[r²SCAN molecular dynamics] restructured form of amorphous SiO2 with F, one impact of a neutral 5 eV O atom, incident along the normal, aimed at a point 0.1 Å from the highest Si atom, on a line that passes 0.89 Å from F 0.8 Å above the top and 0.10 Å from Si 0.4 Å below the top, slab at 0 K (remark: one trajectory, not a mean; a learned potential made the glass): greatest depth of the O (below the host's highest atom, negative above it) = -0.08 Å, closest approach of the projectile to any F atom = 1.60 Å, closest approach of the projectile to any O atom = 1.32 Å, closest approach of the projectile to any Si atom = 1.52 Å
[r2SCAN meta-GGA] magnesium oxide, pair made of B substituting for Mg and a Mg vacancy defect, charge -1, Cs symmetry, local vibrational mode: the highest of 4 (remark: its lab check passed, but had no case like this): isotope shift of the harmonic wavenumber (¹⁰B in place of ¹¹B at the defect's B) = 46.6 cm-1
[r2SCAN meta-GGA] monoclinic hafnia, W interstitial defect, net spin 1 μB at charge +5 and 0 μB at charge +4 (remark: the spin is unsure; an unsure charge correction; such barriers missed their lab check, and real ones can be far lower): classical capture barrier from the configuration-coordinate curves (electron capture at charge +5) = 2.21 eV, Marcus capture barrier (electron capture at charge +5) = 2.11 eV
[ωB97X-D3(BJ)] gas-phase protonolysis TS for WO(OH)F3 + H2O → WO(OH)2F2 + HF, singlet path: W-F distance (breaking bond) = 2.26 Å, W-F Mayer bond order (breaking bond) = 0.35, H-O distance (breaking bond) = 1.22 Å, H-O Mayer bond order (breaking bond) = 0.48, W-O distance (forming bond) = 2.07 Å, W-O Mayer bond order (forming bond) = 0.69
[HSE06 hybrid DFT] an Al vacancy near the interface of pseudomorphic Al0.25Ga0.75N on GaN(0001), 3.5 Å into the Al0.25Ga0.75N from interface 2, the N face, (000-1), of GaN against Al0.25Ga0.75N, at a site bonded to 4 N, Fermi level at the VBM of GaN, against fcc Al (remark: one site in one model; a broken-symmetry spin state; a hybrid's energy for a metal is a doubtful reference; not checked against measurements): formation energy (charge +1) = 9.05 eV
[HSE06 (relaxed in HSE06)] oxygen vacancy in amorphous indium–lanthanum oxide (In:La atomic ratio 5:1), 9 sampled sites that can trap electrons, Fermi level at the conduction band minimum (remark: a learned potential made the glass; not checked against measurements): share of sites whose stable charge is +2 = 89 %, share of sites whose stable charge is 0 = 11 %
[RPBE] oxygen vacancy close to the interface between amorphous SiO2 and (-201) β-Ga2O3, 2.9 Å into the β-Ga2O3 from interface 1, total charge 0, reaction: the O vacancy + H2 → 2 H on its cations (remark: one path at one site in one model; not checked against measurements): forward barrier = 0.46 eV, reverse barrier = 1.05 eV, reaction energy (final less initial state) = -0.59 eV
[r²SCAN on r²SCAN+rVV10 geometries] hexagonal 2H-MoTe2 (P63/mmc) with Mo sites 3.12% occupied by V (4.1×10²⁰ dopants/cm³), bulk layered crystal, periodic array of neutral dopants, at the undoped r2SCAN+rVV10 lattice (remark: the same calculation in HSE06 missed its lab check): change from spin-orbit coupling in the optical effective mass (undoped host with as many holes in rigid bands) = -12 %
[DFT (PBEsol)] Nb (space group Im-3m), randomly placed interstitial N atoms, 6.0 per 100 lattice sites: density of states at the Fermi level = 1.1 states/(eV atom)
[rev-vdW-DF2] clean p(2×2)-reconstructed Si(100) surface with asymmetric dimers, band of the rock of CH3 bonded to N (the highest in wavenumber of 3 such; 3 modes per cell) at the reacting site after the step HfCp(NMe2)3 → Hf(C5H5)(NMe2)2* + NMe2*, 1.2 nm² cell (remark: the product may have lower forms): harmonic wavenumber (intensity-weighted mean) = 1207 cm-1
[DFT (PBEsol)] θ-Al2O3 (space group C2/m), N migration by the interstitial mechanism, path: the lowest for long-range travel along one line, charge -1 (remark: not checked against measurements): lowest principal value of the saddle's elastic dipole less the ground state's orientation average (positive if it expands the crystal) = -6.2 eV, middle principal value of the saddle's elastic dipole less the ground state's orientation average (positive if it expands the crystal) = -2.5 eV, highest principal value of the saddle's elastic dipole less the ground state's orientation average (positive if it expands the crystal) = 4.6 eV
[rev-vdW-DF2] RuO4 adsorbed on Ru/Si-terminated CsCl-type RuSi(110) precovered with 4.1 N(CH3)2 per nm², 0.97 nm² cell (remark: the surface itself rearranges; the layer rearranges into a higher form than its reference, and a lower one may exist; an adsorbed state may be short-lived): net Bader charge on the adsorbate = -3.93 e, work function change on adsorption = 0.75 eV, highest harmonic wavenumber of the adsorbate = 664 cm-1